Simulation summary

1. intermediate formed when YCl₃ undergoes gas-phase ligand exchange with BH₃ to yield YHCl₂ and BH₂Cl, spin singlet, original and newly formed bonds coexisting: ωB97X-D3(BJ) B–Cl distance (bond formed in the reaction) 1.98 Å, B-Cl Mayer bond order (bond formed by the reaction) 0.72
2. 2H-WS₂ (space group P63/mmc) with Br replacing 1.56% of the S atoms (5.7×10²⁰ cm⁻³), layered bulk, neutral dopants in a periodic supercell, undoped r2SCAN+rVV10 lattice parameters, without SOC: r²SCAN on r²SCAN+rVV10 geometries (remark: not checked against measurements) net magnetisation per impurity atom 0.15 μB, spin magnetic moment at the Br site 0.01 μB, mag. moment on the atoms bonded to Br 0.08 μB
3. gas-phase dissociative ionization e⁻ + OEt → C2H5 + O⁺ + 2 e⁻, parent molecule: ethoxyl radical: CCSD(T)//ωB97X-D3(BJ) (remark: not checked against measurements; a structure keeps a stray imaginary mode) thermodynamic threshold energy at 0 K 17.38 eV
4. a-InGaZnO (In:Ga:Zn = 3:1:2), In atom (bonded to 6 O at 2.08 to 2.48 Å), undefected host, quenched structure no. 2: LAK on r²SCAN geometries (remark: such values missed their lab check, which had only other elements; a learned potential made the glass) C_Q(¹¹⁵In) -181 MHz
5. a-InGaZnO (In:Ga:Zn = 1:1:4), O atom (bonded to 2 In and 2 Zn; 3.54 Å from the defect) at an O vacancy (charge 0; the missing O was bonded to 2 In and 2 Zn; nearest metals In at 1.8 Å, In at 2.2 Å, Zn at 2.4 Å, Zn at 3.0 Å and Zn at 3.4 Å): DFT (r2SCAN) (remark: not checked against measurements; a learned potential made the glass; it may ionize in a larger cell; with the core hole its sign may differ) initial-state O 1s core-level shift (CLS) from the mean O binding energy in the defect-free film 0.08 eV, change in the atom's initial-state O 1s binding energy on introducing the defect 0.11 eV
6. the aqueous half-reaction [WO4]²⁻ + 2 H2O + H⁺ + e⁻ ⇌ [WO(OH)5]²⁻: r²SCAN-D4/SMD//B3LYP-D4 with 12 explicit outer waters (remark: the method's mean absolute error on like measurements is 0.30 V) E°_red (vs. SHE) -1.25 V
7. GaZnY [P6₃/mmc], r2SCAN-relaxed structure: HSE06 + Boltzmann transport with a constant mean free path (remark: the same calculation in r2SCAN missed its lab check) Hall carrier concentration nH at 295 K (from the magnitude of the mean RH) 14.4 ×10²² cm⁻³, ratio of Hall mobility to mean free path (in nm) at 295 K 0.203 cm² V⁻¹ s⁻¹
8. the gas-phase dissociation Mo(MeCp)(CO)(NO) → Mo(MeCp)(NO) + CO: PBE0-D3(BJ)//ωB97X-D3(BJ) (remark: not checked against measurements; the double hybrid and the other functionals disagree; a ground state's spin is unsure) ΔE_diss(0 K) 2.19 eV
9. RuCl₃(a) → RuCl₂(a) + Cl(a) on the Al-terminated (100) face of RuAl: RPBE//rev-vdW-DF2 (remark: a bond is so stretched that an adsorbate may be little more than its pieces; the top lies below the separated reactants or products) activation energy from the adsorbed reactant -0.01 eV
10. oxygen-vacancy–chlorine complex near the interface of an amorphous HfO₂ film on amorphous In₂O₃, depth in a-In₂O₃ = 0.6 Å, relative to interface 1: hybrid DFT (HSE06) (remark: one site in one model; a lower structure may be missing; not checked against measurements) detachment energy of chlorine as a free atom when the Fermi level lies at the valence band edge of amorphous In₂O₃ 0.41 eV, energy required to remove the Cl atom to a free atom, with the Fermi level at midgap of amorphous In₂O₃ 1.42 eV, Cl binding energy with EF at the conduction band edge of a-In₂O₃ (free-atom reference, positive = bound) 2.44 eV
11. hydroxyl-terminated β-Ga₂O₃(010), 5.8 terminal OH and 5.8 bridging OH per nm², reaction O-H* + ZnCl2 → O-ZnCl* + HCl (first ligand exchange), in-plane supercell area 1.37 nm²: HSE06-D3(BJ)//r²SCAN+rVV10 (remark: r2SCAN+rVV10 missed its lab check on barriers; a higher saddle may lie on the way; a lower path may exist; the saddle covers only a later part of the step) barrier height with respect to the start of the path 1.17 eV, transition-state energy relative to the separated reactants -0.60 eV, energy barrier of the reverse surface reaction, from adsorbed products 0.68 eV
12. Si₂H₆ on substrate-free graphene, associative (non-dissociative) adsorption at 0.77 nm⁻²: r²SCAN+rVV10 shortest nonbonded distance from Si of the adsorbed species to C of the substrate surface 3.59 Å, largest Si-Si bond length change upon adsorption 0.018 Å, maximum change in Si–H bond length upon adsorption 0.001 Å